{"formula": "TaNi2MgO6", "sg": "#146", "xc": "HSE", "calculated VBM–CBM gap [eV]": 0.0}